Calculated properties

When a neutral vacancy on the phosphorus sublattice (V_{P}) in Sc2Rh5P2 (space group #123) (36-atom cell) is calculated with r²SCAN, the mean outward shift of the defect site's first shell of neighbours is -0.104 Å and the largest shift of a host atom is 0.176 Å. We ran r²SCAN on a neutral vacancy on the molybdenum sublattice (V_{Mo}) (site 1 of 3) in Mo2N3 (space group #8) (30-atom cell) and found that its mean outward shift of the defect site's first shell of neighbours is 0.051 Å and its largest shift of a host atom is 0.533 Å. When neutral sulfur on the indium site (S_{In}) (site 3 of 4) in In4Ga4SSe7 (space group #8) (48-atom cell) is calculated with r2SCAN+D3(BJ), the mean outward shift of the defect site's first shell of neighbours is -0.043 Å and the largest shift of a host atom is 0.682 Å. We ran r²SCAN on a neutral vacancy on the sodium sublattice (V_{Na}) in NaPoSe2 (space group #141) (32-atom cell) and found that its mean outward shift of the defect site's first shell of neighbours is 0.007 Å and its largest shift of a host atom is 0.055 Å.